First-principles data

## TeSe4 [Cc]
GW (G0W0 from r²SCAN) results
calculated VBM–CBM gap: 1.30 eV
experiment: TeSe4 (amorphous): optical gap = 1.48 eV (film, 298 K, Tauc plot)

## Sr2Pd2In3 [C2/m]
r2SCAN meta-GGA results
elastic constant C$_{11}$: 70.8 GPa
elastic constant C$_{12}$: 40.3 GPa
elastic constant C$_{13}$: 30.4 GPa
elastic constant C$_{22}$: 96.9 GPa
elastic constant C$_{23}$: 56.3 GPa
elastic constant C$_{33}$: 98.4 GPa

## SrLa$_{2}$Ag$_{6}$ [P6/mmm]
r2SCAN meta-GGA results
ρλ along the worst axis: 19.8 ×10⁻¹⁶ Ω m²

## La$_{5}$InTe$_{8}$ [I$\bar{4}$]
HSE06 hybrid DFT results
calculated minimum direct band gap: 1.52 eV
calculated band gap including spin-orbit coupling: 1.10 eV
calculated smallest direct gap including spin–orbit coupling (SOC): 1.48 eV

## Sr$_{2}$RuIrIn$_{4}$ [Amm2]
r2SCAN meta-GGA results
V/N: 24.3 Å^3/atom

## Hf$_{2}$TiInC [P4/mmm]
r2SCAN meta-GGA results
DOS at the Fermi level (SOC included): 0.58 per eV per atom

## Ta$_{4}$AlB [P4/mcc]
r2SCAN meta-GGA results
average partial charge on tantalum by Bader partitioning: 0.47 e
average partial charge on boron by Bader partitioning: -1.56 e

## Sc$_{2}$Ru$_{2}$Al [Immm]
r2SCAN meta-GGA results
first-neighbor distance r(Ru–Ru): 2.50 Å
shortest Ru–Al bond length: 2.54 Å
shortest Sc–Ru bond length: 2.74 Å